fluorinated MgO(111), with 13.1 bridging F per nm², recoil ejection of Mg from the surface, kick along the outward normal to Mg, 3 Mg-O and 3 Mg-F bonds to the surface, 0.96 Å below the highest atom, 0.91 nm² cell at 0 K, one trajectory at 16.58 eV recoil
functional: r²SCAN molecular dynamics
magnetic moment within the Mg's atomic spheres (at 4.75 fs): 0.00 μB
magnetic moment within the Mg's atomic spheres (at 9.74 fs): 0.00 μB
magnetic moment within the Mg's atomic spheres (at 14.03 fs): 0.00 μB
magnetic moment within the Mg's atomic spheres (at 19.34 fs): 0.00 μB
magnetic moment within the Mg's atomic spheres (at 24.07 fs): 0.00 μB
magnetic moment within the Mg's atomic spheres (at 30.46 fs): 0.00 μB